glassy GeAsSe (atomic ratio Ge:As:Se = 25:40:35) / r2SCAN+rVV10 (remark: a learned potential made the glass) / optical dielectric constant: 11.1 / static permittivity εs: 16.1
glassy PSe (atomic ratio P:Se = 14:86) / r2SCAN+rVV10 (remark: a learned potential made the glass) / optical dielectric constant: 7.59 / static permittivity εs: 10.5
amorphous Si64H25C11 at 2.160 g/cm³ / r2SCAN+rVV10 (remark: a learned potential made the glass; the alloy has partly unmixed) / optical dielectric constant: 13.1 / static permittivity εs: 14.4
glassy Hf–Te–O (10.7 at.% Hf, 22.7 at.% Te and 66.7 at.% O) / r2SCAN+rVV10 (remark: a learned potential made the glass) / optical dielectric constant: 4.28 / static permittivity εs: 18.5
amorphous Si50B40P10 oxide / r2SCAN+rVV10 (remark: a learned potential made the glass) / optical dielectric constant: 2.16 / static permittivity εs: 3.72
glassy Zr–Bi–Ti–O (17.5 at.% Zr, 10.5 at.% Bi, 7 at.% Ti and 64.9 at.% O) / r2SCAN+rVV10 (remark: a learned potential made the glass) / optical dielectric constant: 4.85 / static permittivity εs: 26.3
glassy Sn–In–Si–O (26.8 at.% Sn, 5.8 at.% In, 1.7 at.% Si and 65.7 at.% O) / r2SCAN+rVV10 (remark: a learned potential made the glass) / optical dielectric constant: 4.20 / static permittivity εs: 14.7
glassy In–Ga–Zn–O (16.5 at.% In, 14.8 at.% Ga, 11 at.% Zn and 57.8 at.% O) / r2SCAN+rVV10 (remark: a learned potential made the glass) / optical dielectric constant: 4.18 / static permittivity εs: 14.9
glassy Hf–La–Si–Al–O–N (23.3 at.% Hf, 9.2 at.% La, 5.6 at.% Si, 2 at.% Al, 29.9 at.% O and 29.9 at.% N) / r2SCAN+rVV10 (remark: a learned potential made the glass) / optical dielectric constant: 5.31 / static permittivity εs: 21.6
glassy Sn–In–Zn–O (23.6 at.% Sn, 7.6 at.% In, 5.1 at.% Zn and 63.7 at.% O) / r2SCAN+rVV10 (remark: a learned potential made the glass) / optical dielectric constant: 4.34 / static permittivity εs: 14.4
glassy Sn–Al–In–O (23.9 at.% Sn, 6.3 at.% Al, 4.9 at.% In and 64.8 at.% O) / r2SCAN+rVV10 (remark: a learned potential made the glass) / optical dielectric constant: 4.11 / static permittivity εs: 14.2
glassy Al–Si–O–N (25.6 at.% Al, 13.8 at.% Si, 49.7 at.% O and 10.9 at.% N) / r2SCAN+rVV10 (remark: a learned potential made the glass) / optical dielectric constant: 2.94 / static permittivity εs: 8.95
glassy Al–Sn–Zn–O (15.5 at.% Al, 12.7 at.% Sn, 11.5 at.% Zn and 60.2 at.% O) / r2SCAN+rVV10 (remark: a learned potential made the glass) / optical dielectric constant: 3.56 / static permittivity εs: 11.5
amorphous In66Al16Ga11Sn7 oxide / r2SCAN+rVV10 (remark: a learned potential made the glass) / optical dielectric constant: 4.08 / static permittivity εs: 15.0
glassy Y–Al–Zr–Hf–O–N (27.9 at.% Y, 4.4 at.% Al, 4 at.% Zr, 3.6 at.% Hf, 52.9 at.% O and 7.2 at.% N) / r2SCAN+rVV10 (remark: a learned potential made the glass) / optical dielectric constant: 4.25 / static permittivity εs: 19.3
glassy Zn–In–W–O (31.8 at.% Zn, 5.6 at.% In, 5.6 at.% W and 57 at.% O) / r2SCAN+rVV10 (remark: a learned potential made the glass) / optical dielectric constant: 4.14 / static permittivity εs: 12.9
glassy Si–Li–B–O (23.6 at.% Si, 12 at.% Li, 4.4 at.% B and 59.9 at.% O) / r2SCAN+rVV10 (remark: a learned potential made the glass) / optical dielectric constant: 2.34 / static permittivity εs: 5.60
glassy Si–La–O–N (27.9 at.% Si, 8.8 at.% La, 51.9 at.% O and 11.4 at.% N) / r2SCAN+rVV10 (remark: a learned potential made the glass) / optical dielectric constant: 2.97 / static permittivity εs: 9.19
amorphous Al55Si26B19 oxide / r2SCAN+rVV10 (remark: a learned potential made the glass) / optical dielectric constant: 2.49 / static permittivity εs: 6.09
glassy Si–B–O–N (31.1 at.% Si, 10.4 at.% B, 20.5 at.% O and 38.1 at.% N) / r2SCAN+rVV10 (remark: a learned potential made the glass) / optical dielectric constant: 3.24 / static permittivity εs: 6.05
glassy Ge–Si–O (16.7 at.% Ge, 16.7 at.% Si and 66.7 at.% O) / r2SCAN+rVV10 (remark: a learned potential made the glass) / optical dielectric constant: 2.35 / static permittivity εs: 4.58
glassy GeSeS (atomic ratio Ge:Se:S = 42:23:35) / r2SCAN+rVV10 (remark: a learned potential made the glass) / optical dielectric constant: 7.52 / static permittivity εs: 13.2
glassy Al–Y–Hf–O (24 at.% Al, 8.1 at.% Y, 6.6 at.% Hf and 61.3 at.% O) / r2SCAN+rVV10 (remark: a learned potential made the glass) / optical dielectric constant: 3.39 / static permittivity εs: 12.8
glassy B–Ca–O–N (29 at.% B, 17 at.% Ca, 41 at.% O and 13 at.% N) / r2SCAN+rVV10 (remark: a learned potential made the glass) / optical dielectric constant: 2.96 / static permittivity εs: 9.23
amorphous Sn80Zr14Ge6 oxide / r2SCAN+rVV10 (remark: a learned potential made the glass) / optical dielectric constant: 4.33 / static permittivity εs: 16.6
glassy In–Ge–Mg–O (23 at.% In, 9.1 at.% Ge, 7.5 at.% Mg and 60.3 at.% O) / r2SCAN+rVV10 (remark: a learned potential made the glass) / optical dielectric constant: 3.90 / static permittivity εs: 14.2
amorphous Ti42Ta40Si11Ba7 oxide / r2SCAN+rVV10 (remark: a learned potential made the glass) / optical dielectric constant: 4.37 / static permittivity εs: 19.2
glassy Si–P–O (26.5 at.% Si, 5.8 at.% P and 67.6 at.% O) / r2SCAN+rVV10 (remark: a learned potential made the glass) / optical dielectric constant: 2.19 / static permittivity εs: 4.11
glassy Ta–Y–Al–O (24.2 at.% Ta, 4.2 at.% Y, 1.8 at.% Al and 69.7 at.% O) / r2SCAN+rVV10 (remark: a learned potential made the glass) / optical dielectric constant: 4.11 / static permittivity εs: 17.7
amorphous Zr50Ti39La11 oxide / r2SCAN+rVV10 (remark: a learned potential made the glass) / optical dielectric constant: 4.89 / static permittivity εs: 26.3
glassy Si–Zr–Mg–O–N (25.6 at.% Si, 7.4 at.% Zr, 5.8 at.% Mg, 39.8 at.% O and 21.4 at.% N) / r2SCAN+rVV10 (remark: a learned potential made the glass) / optical dielectric constant: 3.50 / static permittivity εs: 9.81
glassy Si–Ca–B–O–N (30.6 at.% Si, 10.5 at.% Ca, 2.6 at.% B, 18 at.% O and 38.3 at.% N) / r2SCAN+rVV10 (remark: a learned potential made the glass) / optical dielectric constant: 3.55 / static permittivity εs: 9.40